DFT results

compound; symmetry; method; result
CaLaFeO4; I4mm; r²SCAN+U; "maximum magnetic moment on an individual atom 3.84 Bohr magnetons; spontaneous magnetization 0.00 T; energy advantage of parallel spin alignment over the best alternative arrangement -239 meV per magnetic atom"
BiGeTe3; R-3; LDA; "theoretical density 7.03 g/cm³; N(E_F) 0.00 per eV per atom"